First-principles data

We ran r2SCAN on the (210) surface of Zr2TaGa (Fm-3m) and found that its surface energy per unit area is 1.86 J/m2.
When Li12Al13O26 (101) (P1, No. 1) is calculated with r2SCAN (remark: may be polar), the surface energy per unit area is 1.35 J/m2.
We ran r2SCAN on B2 RuGa (210) (Pm-3m, No. 221) and found that its surface energy per unit area is 2.19 J/m2.
When the (100) surface of Pb3Pt2Sn5O20 (Cmmm) is calculated with r2SCAN, the surface energy per unit area is 1.19 J/m2.
We ran r2SCAN+rVV10 on Cs2O (10-13) (P-3m1, No. 164) and found that its surface energy per unit area is 0.21 J/m2.
We ran r2SCAN+U on Ac3FeAl2O9 (021) (C2/m, No. 12) and found that its surface energy per unit area is 1.50 J/m2.
We ran r2SCAN on the (110) surface of Pd2ZnAl (Fm-3m) and found that its surface energy per unit area is 1.35 J/m2.
When Mg(BF4)F (100) (C2/c, No. 15) is calculated with r2SCAN+rVV10, the surface energy per unit area is 0.42 J/m2.
We ran r2SCAN on Y4Al4O11 (001) (P1, No. 1) (remark: may be polar) and found that its surface energy per unit area is 1.79 J/m2.
We ran r2SCAN on Fe2Pt3Al (100) (P2/m, No. 10) and found that its surface energy per unit area is 1.94 J/m2.
We ran r2SCAN on Ni3Ru2Al6 (0001) (P-3m1, No. 164) (no spin) and found that its surface energy per unit area is 1.85 J/m2.
We ran r2SCAN on HgGeSiO5 (100) (C2/c, No. 15) and found that its surface energy per unit area is 0.53 J/m2.
When LiAgScInO4 (001) (P21/m, No. 11) is calculated with r2SCAN, the surface energy per unit area is 0.72 J/m2.
When ordered Sn0.5Ge0.5P2N4 (110) (Pc, No. 7) is calculated with r2SCAN+rVV10, the surface energy per unit area is 1.41 J/m2.
When ordered Mg0.5Cd0.5As2 (101) (P2221, No. 17) is calculated with r2SCAN, the surface energy per unit area is 0.58 J/m2.
When NiGe2 (111) (Cmce, No. 64) (no spin) is calculated with r2SCAN, the surface energy per unit area is 0.74 J/m2.